DFT results

Within DD-PBE0 on HSE06 geometries, the complex formed by a substitutional W impurity at the Hf site and a substitutional Sn impurity at the Hf site in m-HfO₂ (charge 0, spin 1, about C1 symmetry, nucleus: W with 7 O at 2.02 to 2.19 Å, part of the defect and with the most spin) is found to have a N↑ − N↓ in the atom's Voronoi cell of 1.497 electrons. Within HSE06, a substitutional Be impurity at the C site in 4H-SiC (P6₃mc) (4H polytype, charge -1, spin 1/2, on the quasi-cubic site of C, about Cs symmetry, nucleus: Si with 3 C at 1.90 to 1.91 Å and 1 Be at 1.97 Å, 1.97 Å from the atom with the most spin, mean of 2 alike) is found to have a N↑ − N↓ in the atom's Voronoi cell of 0.005 electrons, a Ns↑ − Ns↓ in the atom's PAW sphere of -0.003 electrons, a PAW-sphere p spin population of the atom of -0.006 electrons and a d-orbital spin population in the atom's PAW sphere of 0.005 electrons.